{"compound": "amorphous InGaZnO4 cooled from the melt at 3 K/ps", "system": "O atom (bonded to 3 In and 1 Ga at 2.02 to 2.29 Å), quenched sample no. 8, free of defects", "method": "LAK on r2SCAN geometries", "remark": "such values missed their lab check; a learned potential made the glass", "quadrupole coupling C_Q of ¹⁷O [MHz]": 2.99}